Computed values

We ran r²SCAN on YRhTe [F-43m] (temperature: 600, carriers: holes, doping: 19) and found that its hole drift mobility along the second-best axis at T = 600 K from AMSET is 172 cm² V⁻¹ s⁻¹, its fraction of hole scattering due to polar phonons in the pure crystal at 600 K is 98 %, its intrinsic hole–polar-phonon scattering rate at 600 K is 34.2 per ps, its hole mobility at p = 10¹⁹ cm⁻³ and 600 K (AMSET) is 124 cm² V⁻¹ s⁻¹, its AMSET-predicted p-type electrical conductivity at a carrier density of 10¹⁹ cm⁻³ and T = 600 K is 199 S/cm and its p-type PF_max (AMSET, best axis, 600 K) is 30.6 μW/(cm K²).

When TlCu3S2 [P2_1/c] is calculated with AMSET without the carriers' screening of phonons (r2SCAN's bands fitted to HSE06's, with spin-orbit coupling), the hole mobility at 900 K (AMSET) is 2 cm² V⁻¹ s⁻¹, the p-type PF_max (AMSET, 900 K) is 6.3 μW/(cm K²), the AMSET-predicted Seebeck coefficient α at nh = 10¹⁹ cm⁻³ and T = 900 K is 523 μV/K, the ZT_max (p-type, T = 900 K, κph assumed) is 0.45, the hole drift mobility along the second-best axis at T = 900 K from AMSET is 1 cm² V⁻¹ s⁻¹ and the intrinsic hole–polar-phonon scattering rate at 900 K is 523.2 per ps.

We ran r2SCAN+rVV10 on LiGaAlAsTe2 [Cmc21] and found that its atomic volume is 27 Å3/atom.

When Fe4CoCu [P3m1] is calculated with r²SCAN, the shear modulus μ is 80 GPa and the elastic modulus (E) is 208 GPa.

When the (120) face of Zr3Ti5Re [P1] is calculated with r²SCAN, the surface formation energy is 2.0 J/m2.

When Cu2Ta4O11 [P2_1/m] is calculated with r2SCAN+U, the magnetic moment per atom is 0.0 μ_B/atom.

When the (01-15) face of PtAu4 [R-3m] is calculated with r²SCAN, the vacuum work function is 5.3 eV.

We ran Boltzmann equation in PET-MAD, on a structure that the potential relaxed and DFT didn't on CuPd4O5 [P4_2/m] (temperature: 300) and found that its off-diagonal fraction κOD/κL at 300 K (phonon Boltzmann transport, MLFF) is 1.27 %, its relative contribution of four-phonon processes to the scattering of heat-carrying modes at 300 K, from the Boltzmann transport equation with a machine-learned potential is 8.3 %, its phonon MFP at 50% of cumulative κL at 300 K from the Boltzmann transport equation with an MLIP is 108.9 nm, its κ_lat (a axis, 300 K, MLIP-BTE) is 32.61 W/mK, its BTE-calculated LTC along the b axis at 300 K using a machine-learning force field (MLFF) is 32.61 W/mK and its κL,c(300 K) from MLIP + phonon BTE is 34.22 W/mK.

We ran r2SCAN+rVV10, from the Fermi surface on PbBi3 [P-3m1] and found that its average plasma frequency ωp is 1.99 eV.

When BaReIrB2 [I-4m2] is calculated with Meep, on r2SCAN, the extinction ratio of the wire grid at 248 nm is 44.7 dB and the transmittance of the wire-grid polariser at a wavelength of 248 nm is 42 %.

We ran Boltzmann equation in PET-MAD, on a structure that the potential relaxed and DFT didn't on Zn2PdO3 [P4_2/mmc] (temperature: 300) and found that its off-diagonal fraction κOD/κL at 300 K (phonon Boltzmann transport, MLFF) is 0.97 %, its relative contribution of four-phonon processes to the scattering of heat-carrying modes at 300 K, from the Boltzmann transport equation with a machine-learned potential is 10.3 %, its phonon MFP at 50% of cumulative κL at 300 K from the Boltzmann transport equation with an MLIP is 58.0 nm, its κ_lat (a axis, 300 K, MLIP-BTE) is 33.60 W/mK, its BTE-calculated LTC along the b axis at 300 K using a machine-learning force field (MLFF) is 33.60 W/mK and its κL,c(300 K) from MLIP + phonon BTE is 18.27 W/mK.

We ran Boltzmann equation in r2SCAN on MgBeS2 [I-42d] and found that its fractional contribution of intermode tunnelling to κph at T = 300 K from the phonon Boltzmann equation in r2SCAN is 1.00 %, its ratio of maximum to minimum directional lattice thermal conductivity at 300 K from the Boltzmann transport equation with the r2SCAN functional is 1.19, its 300 K lattice thermal conductivity (LTC) in the lowest-κ direction from r2SCAN Boltzmann transport calculations is 21.43 W/mK, its mean relative spectral width of the phonon modes at 300 K from Boltzmann transport theory at the r²SCAN level is 0.60 % and its κl,avg at T = 300 K (r²SCAN) is 24.2 W/mK.